* B20 RhSi in P213: DFT (r2SCAN) shear modulus 95 GPa, Young's modulus 253 GPa
* K₂NdP₅O₁₅ in Cc, (110)-oriented surface: DFT (r2SCAN) specific surface energy 0.7 J m-2
* CaTi₂SnO₆ in Pmn2₁, (001)-oriented surface: DFT (r2SCAN) specific surface energy 0.9 J m-2
* Hg₂CdZnS₄ in I4̄2m, (102)-oriented surface: r2SCAN+rVV10 specific surface energy 0.5 J m-2
* Sc₆OsO₁₂ in R3̄: DFT (r2SCAN) ΔEf -3.3 eV/atom
* mcbirneyite (copper(II) orthovanadate): Boltzmann equation in r2SCAN+U (remark: without scattering by spins) κL,max/κL,min (r2SCAN+U, 300 K) 2.84, lattice thermal conductivity along the least conductive direction at 300 K (r2SCAN+U) 1.45 W/m-K, orientation-averaged phonon thermal conductivity at T = 300 K from r²SCAN+U Boltzmann transport calculations 2.82 W/m-K
* Mg₄VO₅ in I4/m: Boltzmann equation in the hybrid HSE06 ratio of coherences' conductivity κC to total lattice thermal conductivity at 300 K (Boltzmann equation, HSE06) 1.75 %, mean relative phonon linewidth at 300 K (HSE06) 0.7 %
* CdIn2S4 in Fd-3m: AMSET without the carriers' screening of phonons (r2SCAN's bands fitted to HSE06's, with spin-orbit coupling) electron mobility at 900 K (AMSET) 65 cm²/(V s), maximum n-type power factor at 900 K (AMSET) 5.6 μW/(cm K²), Seebeck coefficient calculated with AMSET at 900 K and an electron concentration of 10¹⁹ cm⁻³ -216 uV/K, peak n-type ZT at 900 K with an assumed lattice thermal conductivity 0.35, electron drift mobility along the second-best axis at T = 900 K from AMSET 65 cm²/(V s), polar optical phonon scattering rate of electrons in the pure crystal at 900 K 152.9 per ps
* Sr₂TmBiO₆ in P2₁/c, (101̄)-oriented surface: DFT (r2SCAN) specific surface energy 1.3 J m-2
* ferroelectric lithium metatantalate in R3c: r2SCANh, of the electrons alone, at long wavelengths n_max − n_min 0.002, refractive index (RI) 2.097 [experiment: size of the birefringence = 0.002 (stoichiometric composition), refractive index = 2.18 (at 633 nm, zero field)]
* YVO4 in I41/amd, temperature: 300, mass of: Y, mass: 45.0: Boltzmann equation in PET-MAD, on a structure that the potential relaxed and DFT didn't, with Y's mass set to 45 relative coherence contribution to the lattice thermal conductivity at 300 K (BTE, machine-learned potential, mass of one element modified) 4.91 %, four-phonon scattering fraction for heat-carrying phonons at 300 K (BTE, MLIP, one element's mass changed) 10.6 %, Λ50 at 300 K (phonon BTE, MLIP, mass of one element changed) 22.9 nm, lattice thermal conductivity along the a axis at 300 K from the Boltzmann transport equation using a machine learning interatomic potential, with the mass of one element altered 8.79 W/m-K, κL along b at 300 K (BTE, MLIP, one element's mass modified) 8.79 W/m-K, c-axis lattice thermal conductivity κl at T = 300 K from Boltzmann transport with a machine-learning force field (MLFF) and a modified mass for one atomic species 15.17 W/m-K
* RbAu3Cd5 in Cmcm, (023) surface: DFT (r2SCAN) electron work function 3.4 eV